formula, method, remark, result
amorphous Si0.79Mg0.13Al0.08O1.83, r2SCAN+rVV10, a learned potential made the glass, Born effective charge averaged over Al atoms 2.71 e; Born effective charge averaged over Mg atoms 2.04 e; Born effective charge averaged over O atoms -1.65 e; Born effective charge averaged over Si atoms 3.21 e
amorphous C82Si18 at 2.931 g/cm³, r2SCAN+rVV10, a learned potential made the glass; this method failed its lab check; its conductivities tend to be low, κ_AF(100 K) 0.441 W/mK; κ_AF(150 K) 0.763 W/mK; κ_AF(200 K) 1.04 W/mK; κ_AF(250 K) 1.27 W/mK; κ_AF(400 K) 1.72 W/mK; κ_AF(500 K) 1.88 W/mK